Computed values

* H2Se on a (2×2)-O overlayer at hcp hollows on Ru(0001), θ_O = 1/4 ML, intact molecule, surface coverage 0.99 nm^-2: r2SCAN+rVV10 (remark: at best metastable, as a reacted form is lower in r2SCAN+rVV10) E_def(surface) 0.03 eV, ΔE_def of the adsorbate 0.01 eV, adsorbate-surface interaction energy relative to the deformed fragments -1.49 eV, nonlocal dispersion component of E_ads -0.30 eV, adsorption ΔZPE 0.08 eV, highest harmonic wavenumber of the adsorbate 2296 cm^-1
* Si(OEt)4 adsorbed on Si(100)-(2×1), with one Cl on each dimer atom, intact molecule, surface coverage 0.85 nm^-2: r2SCAN+rVV10 E_def(surface) 0.00 eV, ΔE_def of the adsorbate 0.04 eV, adsorbate-surface interaction energy relative to the deformed fragments -0.59 eV, nonlocal dispersion component of E_ads -0.44 eV
* Ti(OiPr)4 adsorbed on TiN(111), with a full layer of NH in the places of the next N, coverage 0.68 per nm², intact: r2SCAN+rVV10 (remark: an idealized termination) E_def(surface) 0.04 eV, ΔE_def of the adsorbate 0.03 eV, adsorbate-surface interaction energy relative to the deformed fragments -1.16 eV, nonlocal dispersion component of E_ads -0.84 eV
* AsH3 adsorbate on a dried a-SiO2 slab with strained, exposed Si and 1.4 free OH groups/nm², intact molecule, surface coverage 0.69 nm^-2: r2SCAN+rVV10 (remark: one small patch, and a learned potential made the glass; the surface is metastable, as it has a lower form) E_def(surface) 0.62 eV, ΔE_def of the adsorbate 0.12 eV, adsorbate-surface interaction energy relative to the deformed fragments -1.13 eV, nonlocal dispersion component of E_ads -0.15 eV, adsorption ΔZPE 0.07 eV, highest harmonic wavenumber of the adsorbate 2302 cm^-1
* SiH2Cl2 adsorbed on a bare Si0.5Ge0.5(100) slab, p(2×2), dimers buckled, intact molecule, surface coverage 0.82 nm^-2: r2SCAN+rVV10 (remark: one random arrangement of the alloy; at best metastable, as a reacted form is lower in r2SCAN+rVV10) E_def(surface) 0.03 eV, ΔE_def of the adsorbate 0.02 eV, adsorbate-surface interaction energy relative to the deformed fragments -0.50 eV, nonlocal dispersion component of E_ads -0.25 eV, adsorption ΔZPE 0.01 eV, highest harmonic wavenumber of the adsorbate 2294 cm^-1
* H2O on clean Cu2O(111), intact molecule, surface coverage 0.81 nm^-2: r2SCAN+rVV10 E_def(surface) 0.40 eV, ΔE_def of the adsorbate 0.03 eV, adsorbate-surface interaction energy relative to the deformed fragments -1.47 eV, nonlocal dispersion component of E_ads -0.12 eV, adsorption ΔZPE 0.11 eV, highest harmonic wavenumber of the adsorbate 3765 cm^-1
* HfCl4 adsorbate on the clean (0001) surface of cobalt, intact molecule, surface coverage 1.19 nm^-2: r2SCAN+rVV10 E_def(surface) 0.37 eV, ΔE_def of the adsorbate 2.86 eV, adsorbate-surface interaction energy relative to the deformed fragments -5.43 eV, nonlocal dispersion component of E_ads -0.82 eV, adsorption ΔZPE 0.00 eV, highest harmonic wavenumber of the adsorbate 321 cm^-1
* acetylacetone (enol) adsorbed on amorphous Al2O3 with 7.2 OH per nm², intact molecule, surface coverage 0.90 nm^-2: r2SCAN+rVV10 (remark: one small patch, and a learned potential made the glass; the surface is metastable, as it has a lower form) E_def(surface) 0.59 eV, ΔE_def of the adsorbate 0.10 eV, adsorbate-surface interaction energy relative to the deformed fragments -2.12 eV, nonlocal dispersion component of E_ads -0.46 eV